{"formula": "rhombohedral Ba2 O6 Re1 Sr1", "sg": "R-3, No. 148", "xc": "DFT-r2SCAN", "field gradient Vzz (O) [×10²¹ V/m²]": 1.51, "field gradient's asymmetry (O)": 0.88, "quadrupole coupling size (O) [MHz]": 0.932, "highest NQR line (O) [MHz]": 0.251}
{"formula": "trigonal Ca1 I6 Sb1 Tl1", "sg": "P312, No. 149", "xc": "r2SCAN+rVV10", "energy above hull [meV/atom]": 38, "cohesive energy [eV/atom]": 2.70, "density [g/cm³]": 4.78, "formation energy with spin-orbit coupling [eV/atom]": -0.876}
{"formula": "tetragonal Ba1 Pd2 Sb2", "sg": "I4/mmm, No. 139", "xc": "r2SCAN+rVV10", "unscreened plasma energy of free electrons [eV]": 4.95, "least unscreened plasma energy over polarisations [eV]": 4.53, "lowest plasmon [eV]": 11.50, "plasmonic quality −ε1/ε2 at 633 nm": 0.02, "sunlight absorbed by an opaque piece [%]": 48, "daylight through a 10 nm film [%]": 37}
{"formula": "tetragonal Hf2 In1 Pt2", "sg": "P4/mbm, No. 127", "xc": "DFT-r2SCAN", "unscreened plasma energy of free electrons [eV]": 4.41, "least unscreened plasma energy over polarisations [eV]": 2.80, "lowest plasmon [eV]": 14.50, "sunlight absorbed by an opaque piece [%]": 41, "daylight through a 10 nm film [%]": 26, "width of hyperbolic range [eV]": 0.00}
{"formula": "Cs2Zn3PuF12", "sg": "C2/m", "xc": "r2SCAN+U", "nearest neighbours (Zn–F) [Å]": 1.96, "nearest neighbours (Pu–F) [Å]": 2.17, "nearest neighbours (Cs–F) [Å]": 3.19}
{"formula": "tetragonal Au1 La4", "sg": "I4/mmm, No. 139", "xc": "DFT-r2SCAN", "mean Bader charge (La) [e]": 0.42, "mean Bader charge (Au) [e]": -1.66}
{"formula": "monoclinic Np1 Rb3 Se6 Y2", "sg": "C2/m, No. 12", "xc": "r2SCAN+rVV10", "net moment [μB per atom]": 0.00}
{"formula": "cubic Ba2 Eu1 O6 Re1", "sg": "Fm-3m, No. 225", "xc": "DFT-r2SCAN", "unscreened plasma energy of free electrons [eV]": 1.66, "lowest plasmon [eV]": 1.34, "width of clear window above plasmon [eV]": 2.25, "sunlight absorbed by an opaque piece [%]": 69, "daylight through a 10 nm film [%]": 97, "mean interband ε2 from 800 to 2500 nm": 8.0}
{"formula": "orthorhombic Ca2 N2 Sn3 Sr5", "sg": "Cmmm, No. 65", "xc": "DFT-r2SCAN", "mean Bader basin volume (Sr) [Å³]": 20.5, "mean Bader basin volume (Ca) [Å³]": 16.3, "mean Bader basin volume (Sn) [Å³]": 51.7, "mean Bader basin volume (N) [Å³]": 21.7}
{"formula": "orthorhombic Lu1 Ni1 Si2", "sg": "Cmcm, No. 63", "xc": "DFT-r2SCAN", "mean Bader basin volume (Lu) [Å³]": 14.0, "mean Bader basin volume (Ni) [Å³]": 14.8, "mean Bader basin volume (Si) [Å³]": 16.4}
{"formula": "tetragonal As1 Ca1 F1 Ru1", "sg": "P4/nmm, No. 129", "xc": "DFT-HSE06", "calculated band gap [eV]": 0.00}
{"formula": "trigonal As1 Ni2 Se3", "sg": "P-3m1, No. 164", "xc": "r2SCAN+rVV10", "mean Bader basin volume (Ni) [Å³]": 10.8, "mean Bader basin volume (As) [Å³]": 19.7, "mean Bader basin volume (Se) [Å³]": 21.0}
{"formula": "orthorhombic Hg1 K1 Pu1 S3", "sg": "Cmcm, No. 63", "xc": "r2SCAN+rVV10", "net moment [μB per atom]": 0.83}
{"formula": "trigonal H8 Ir1 K1 Sr2", "sg": "P-3m1, No. 164", "xc": "DFT-r2SCAN", "energy of formation [eV per atom]": -0.57}
{"formula": "orthorhombic C2 Na1 O6 Yb1", "sg": "Pmc21, No. 26", "xc": "DFT-r2SCAN", "energy above hull [meV/atom]": 31, "cohesive energy [eV/atom]": 5.67, "density [g/cm³]": 4.90, "formation energy with spin-orbit coupling [eV/atom]": -2.144}
{"formula": "triclinic Ac1 O20 Pa9", "sg": "P-1, No. 2", "xc": "DFT-r2SCAN", "states at the Fermi level per eV per atom of its element (Ac 6d)": 0.024, "states at the Fermi level per eV per atom of its element (Ac 5f)": 0.014, "states at the Fermi level per eV per atom of its element (Pa 6d)": 0.024, "states at the Fermi level per eV per atom of its element (Pa 5f)": 0.55, "states at the Fermi level per eV per atom of its element (O 2p)": 0.013}
{"formula": "triclinic C15H16O2S", "sg": "P-1, No. 2", "xc": "r2SCAN+rVV10", "elastic constant (C24) [GPa]": -1.3, "elastic constant (C25) [GPa]": 0.5, "elastic constant (C26) [GPa]": -1.3, "elastic constant (C34) [GPa]": 3.7, "elastic constant (C35) [GPa]": 2.2, "elastic constant (C36) [GPa]": -0.4}
{"formula": "Ti6MnTe2", "sg": "P-62m", "xc": "DFT-r2SCAN", "interband ε2 (3 eV)": 18, "interband ε2 (5 eV)": 8.0}
{"formula": "triclinic Mg1 O8 P2 Sn1 Sr1", "sg": "P-1, No. 2", "xc": "DFT-r2SCAN", "elastic constant (C11) [GPa]": 79.5, "elastic constant (C12) [GPa]": 31.3, "elastic constant (C13) [GPa]": 20.6, "elastic constant (C22) [GPa]": 74.7, "elastic constant (C23) [GPa]": 25.0, "elastic constant (C33) [GPa]": 72.2}
{"formula": "tetragonal Al1 Nb1 Pt5", "sg": "P4/mmm, No. 123", "xc": "DFT-r2SCAN", "resistivity times mean free path along worst axis [×10⁻¹⁶ Ω m²]": 65.8}
{"formula": "cubic ordered Hf0.5Ti0.5Ru", "sg": "Fm-3m, No. 225", "xc": "DFT-r2SCAN", "volume [Å³ per atom]": 15.7}
{"formula": "tetragonal Fe1 Hf1 Pd6", "sg": "P4/mmm, No. 123", "xc": "DFT-r2SCAN", "site moments (Fe) [μB]": 3.66}
{"formula": "rhombohedral Be2 Bi1 Br8 Cs1", "sg": "R-3, No. 148", "xc": "r2SCAN+rVV10", "volume [Å³ per atom]": 30.1}
{"formula": "tetragonal Ca1 Ge1 Mn1", "sg": "P4/nmm, No. 129", "xc": "DFT-r2SCAN", "electron density of states mass [m_e]": 0.77, "effective density of conduction states at 300 K [per cm³]": 1.7e+19, "distance to the next conduction band of its spin [eV]": 0.00, "hole mass [m_e]": 0.40, "hole density of states mass [m_e]": 1.4, "effective density of valence states at 300 K [per cm³]": 4e+19}